First-principles data

NbH in Cccm | r2SCAN | spectral width of the indefinite-permittivity range 0.00 eV | interband ε_2 averaged over 800–2500 nm 29
Ca3Cd2In in #65 | r2SCAN | spectral width of the indefinite-permittivity range 0.00 eV | interband ε_2 averaged over 800–2500 nm 12
Zr6Rh2N in #12 | r2SCAN | spectral width of the indefinite-permittivity range 0.00 eV | interband ε_2 averaged over 800–2500 nm 41
Na3Sr7Pt2 in #65 | r2SCAN | spectral width of the indefinite-permittivity range 0.00 eV | interband ε_2 averaged over 800–2500 nm 26
InSnSb in #160 | r2SCAN+rVV10 | spectral width of the indefinite-permittivity range 0.00 eV | interband ε_2 averaged over 800–2500 nm 66
PdPt2Ga2 in R-3m | r2SCAN | spectral width of the indefinite-permittivity range 0.00 eV | interband ε_2 averaged over 800–2500 nm 26
Ca2MgAu7 in #115 | r2SCAN | spectral width of the indefinite-permittivity range 0.00 eV | interband ε_2 averaged over 800–2500 nm 36
Sr2NiPtAl4 in #38 | r2SCAN | spectral width of the indefinite-permittivity range 0.00 eV | interband ε_2 averaged over 800–2500 nm 31